H-covered Cu(111) at a coverage of 6.1 H atoms/nm², starting from the clean surface, surface unit cell of 0.66 nm² by r2SCAN+rVV10 (remark: from a provisional projection) => mean ICOHP of the intact back bonds to Cu before the modification (surface Cu bonded to 1 H of the added atoms) -0.86 eV, mean ICOHP of the intact back bonds to Cu after the modification (surface Cu bonded to 1 H of the added atoms) -0.81 eV